{"formula": "DyYbHf", "sg": "P4/nmm", "xc": "r²SCAN", "crystallographic density Dx [g cm⁻³]": 10.16, "DOS at the Fermi level [per eV per atom]": 1.06}
{"formula": "Dy₂MoO₅", "sg": "C2/m", "xc": "r²SCAN", "crystallographic density Dx [g cm⁻³]": 7.89, "formation energy ΔEcp relative to the most competing phases [meV/atom]": 21}
{"formula": "Cs₂Ag₂ZnAs₂", "sg": "C2/m", "xc": "r2SCAN+rVV10", "crystallographic density Dx [g cm⁻³]": 4.50, "formation energy ΔEcp relative to the most competing phases [meV/atom]": 72, "cohesive energy per atom [eV atom⁻¹]": 2.60}
{"formula": "ScHf₂O₆", "sg": "P-62m", "xc": "r²SCAN", "crystallographic density Dx [g cm⁻³]": 9.46, "formation energy ΔEcp relative to the most competing phases [meV/atom]": 285, "cohesive energy per atom [eV atom⁻¹]": 7.10, "DOS at the Fermi level [per eV per atom]": 0.26}
{"formula": "SnSi5", "sg": "P4/nmm", "xc": "r²SCAN", "crystallographic density Dx [g cm⁻³]": 2.59, "formation energy ΔEcp relative to the most competing phases [meV/atom]": 306, "cohesive energy per atom [eV atom⁻¹]": 4.13, "DOS at the Fermi level [per eV per atom]": 0.05}
{"formula": "Ba₁₂Lu₅Bi₉O₄₂", "sg": "C2/m", "xc": "r2SCANh", "crystallographic density Dx [g cm⁻³]": 7.92, "formation energy ΔEcp relative to the most competing phases [meV/atom]": 47}
{"formula": "ScCr₂Zn", "sg": "P4/nmm", "xc": "r²SCAN", "crystallographic density Dx [g cm⁻³]": 5.61, "formation energy ΔEcp relative to the most competing phases [meV/atom]": 102, "cohesive energy per atom [eV atom⁻¹]": 3.22, "DOS at the Fermi level [per eV per atom]": 0.37}
{"formula": "Sr₂Sc₂O₅", "sg": "Cmcm", "xc": "r²SCAN", "crystallographic density Dx [g cm⁻³]": 4.63, "formation energy ΔEcp relative to the most competing phases [meV/atom]": 83, "cohesive energy per atom [eV atom⁻¹]": 6.29}
{"formula": "PtZrIrS₅", "sg": "P-1", "xc": "r2SCAN+rVV10", "crystallographic density Dx [g cm⁻³]": 6.64, "formation energy ΔEcp relative to the most competing phases [meV/atom]": 112, "cohesive energy per atom [eV atom⁻¹]": 5.28}
{"formula": "Sr₄SiSe₂", "sg": "Pnma", "xc": "r²SCAN", "crystallographic density Dx [g cm⁻³]": 3.87, "formation energy ΔEcp relative to the most competing phases [meV/atom]": 125, "cohesive energy per atom [eV atom⁻¹]": 3.85, "DOS at the Fermi level [per eV per atom]": 0.04}
{"formula": "CaFe₃O₄", "sg": "I-42m", "xc": "r²SCAN", "crystallographic density Dx [g cm⁻³]": 4.79, "formation energy ΔEcp relative to the most competing phases [meV/atom]": 159, "cohesive energy per atom [eV atom⁻¹]": 5.17}
{"formula": "Y₂Sc₃Ni₃", "sg": "Pbcm", "xc": "r²SCAN", "crystallographic density Dx [g cm⁻³]": 5.05, "formation energy ΔEcp relative to the most competing phases [meV/atom]": 63, "cohesive energy per atom [eV atom⁻¹]": 4.57, "DOS at the Fermi level [per eV per atom]": 1.09}